First-principles data

Within transition-state theory on ωB97M-V//r²SCAN+rVV10, GaCl3 adsorbed on a full inhibitor layer of (dimethylamino)trimethylsilane (bound by SiMe3(NMe2) + H* → SiC3H9* + C2H7N; 2.7 per nm²) on amorphous Al2O3 surface bearing 7.2 OH groups per nm² (1.11 nm² of surface per supercell) (remark: not checked against measurements; one patch of a glass that a learned potential made; the slab has a lower form; with estimated vibrations) is found to have an Ea(molecular desorption, 250 °C) in the Arrhenius rate law of 1.47 eV, a log10 of the first-order rate constant for molecular desorption in s⁻¹ at 150 °C of 0.5, a log10 of the first-order rate constant for molecular desorption in s⁻¹ at 250 °C of 3.9 and a log10 of the first-order rate constant for molecular desorption in s⁻¹ at 350 °C of 6.1.

Within r²SCAN ΔSCF on r²SCAN+rVV10 geometries, a Si atom (in H8NSi3; bonded to 3 H and N; Si-N 1.75 Å) of reacted trisilylamine (split into H8NSi3 (on Si) and H (on Si)) on adsorbate-free Si(100) with buckled Si-Si dimers in a p(2×2) arrangement (adsorbate coverage of 0.85 per nm²) (remark: not checked against measurements; other products may be lower) is found to have a Si 2p3/2 binding energy shift relative to Si bonded to 3 H and N in gas-phase SiH3(NSi2H6) of -0.49 eV, an initial-state part of the Si 2p3/2 shift (relative to Si bonded to 3 H and N in gaseous SiH3(NSi2H6)) of 0.90 eV and a final-state (screening) part of the Si 2p3/2 shift (relative to Si bonded to 3 H and N in gaseous SiH3(NSi2H6)) of -1.39 eV.